DFT results

reaction Al(N(CH3)2)I* → Al(N(CH3)2)* + I* on Al/Cu-terminated η2-CuAl(001) (axes b < c < a) / optB88-vdW//rev-vdW-DF2 (remark: this method puts whole depositions too far uphill) / energy change of the surface reaction, each species adsorbed on its own: 0.11 eV
otherwise clean Ge(001)-(2×1) surface, reaction F* + H* → HF(g) (recombinative desorption) at the two atoms of one dimer (Ge-F and Sn-H), 2.56 nm² cell / transition-state theory on r²SCAN+rVV10 (remark: this method missed its lab check on barriers) / log10(k/s⁻¹) at 300 °C: -0.8 / log10(k/s⁻¹) at 400 °C: 1.3 / log10(k/s⁻¹) at 500 °C: 2.8
monoclinic ZrO2, Nb dopant on a Zr site neighboring a Hf dopant on a Zr site, charge -1, spin 1, about C1 symmetry, nucleus: O with 3 Zr at 2.13 to 2.24 Å and 1 Nb at 2.21 Å, 2.21 Å from the atom with the most spin / DFT-HSE06 / Fermi contact hyperfine coupling a_iso of ¹⁷O: 0.64 MHz / axial component of the ¹⁷O hyperfine tensor, (A∥ − A_iso)/2: -2.23 MHz / ¹⁷O NQCC: -0.88 MHz / ηQ: 0.47 / Voronoi spin population of the atom: 0.058 electrons / spin-up minus spin-down p occupation in the atom's PAW sphere: 0.009 electrons
WS2, knocked-on tungsten atom, 2H polytype, bonded to 6 S, 150-atom cell at 0 K, at r2SCAN+rVV10's lattice, kicked along [-1 0.52 0.48 0.11], 36° from pointing at a bonded neighbour, on a line that passes 0.9 Å from the W atom 3.0 Å ahead, one trajectory after a recoil of 35.7 eV / r²SCAN molecular dynamics / PE at 8.61 fs, referenced to the perfect lattice: 3.49 eV / PE at 12.54 fs, referenced to the perfect lattice: 6.44 eV / PE at 18.97 fs, referenced to the perfect lattice: 9.82 eV / PE at 27.6 fs, referenced to the perfect lattice: 14.51 eV / PE at 42.9 fs, referenced to the perfect lattice: 16.78 eV / PE at 62.16 fs, referenced to the perfect lattice: 20.61 eV